Computed values

## monoclinic HfO2 in P21/c, S on O's site next to W on Hf's site, charge -1, spin 3/2, on the O site with 3 Hf at a mean 2.08 Å, about C1 symmetry, nucleus: O with 2 Hf at 1.99 to 2.11 Å and 1 W at 2.02 Å, 2.02 Å from the atom with the most spin
r²SCAN on HSE06 geometries results
remark: in a test radical the isotropic part was over 25% off the all-electron value
a_iso(¹⁷O): -3.57 MHz
anisotropic part b of the ¹⁷O hyperfine interaction (A∥ = a_iso + 2b): 1.87 MHz